Within DFT (r2SCAN), Sn substituting for P in zinc-blende GaP (space group F$\bar{4}$3m) (q = -1) (remark: such values missed their lab check, which had only other elements; one k-point can split like atoms by about 0.3 eV) is found to have an initial-state Ga 2p binding-energy shift from the perfect crystal (mean over 4 atoms 2.5 Å from the defect's centre) of -0.85 eV and an initial-state P 2p binding-energy shift from the perfect crystal (mean over 12 atoms 3.9 Å from the defect's centre) of -0.32 eV.

Bi substituting for Ga in zinc-blende GaAs (space group F$\bar{4}$3m) (q = +2) was studied in DFT (r2SCAN) (remark: such values missed their lab check, which had only other elements; one k-point can split like atoms by about 0.3 eV), where its initial-state Ga 2p binding-energy shift from the perfect crystal (mean over 11 atoms 4.1 Å from the defect's centre) equals 0.49 eV.

An As–Li defect pair (As$_\text{N}$–Li$_\text{Ga}$) in wurtzite GaN (q = -2) was studied in DFT (r2SCAN) (remark: such values missed their lab check, which had only other elements), where its initial-state Ga 2p binding-energy shift from the perfect crystal (one atom 2.9 Å from the defect's centre) equals -0.77 eV, its initial-state Ga 2p binding-energy shift from the perfect crystal (mean over 2 atoms 3.0 Å from the defect's centre) equals -0.78 eV, its initial-state Ga 2p binding-energy shift from the perfect crystal (mean over 4 atoms 3.2 Å from the defect's centre) equals -0.94 eV and its initial-state Ga 2p binding-energy shift from the perfect crystal (mean over 3 atoms 3.6 Å from the defect's centre) equals -0.93 eV.

Within DFT (r2SCAN), a N–Zr defect pair (N$_\text{O}$–Zr$_\text{Ga}$) in β-Ga$_2$O$_3$ (space group C2/m) (charge state 0, O site with 4 Ga neighbours at 1.87–2.07 Å and Ga site with 6 O neighbours at 1.94–2.07 Å) (remark: such values missed their lab check, which had only other elements) is found to have an initial-state Ga 2p binding-energy shift from the perfect crystal (one atom 2.3 Å from the defect's centre) of -0.15 eV, an initial-state Ga 2p binding-energy shift from the perfect crystal (one atom 2.4 Å from the defect's centre) of -0.17 eV and an initial-state Ga 2p binding-energy shift from the perfect crystal (one atom 2.6 Å from the defect's centre) of -0.38 eV.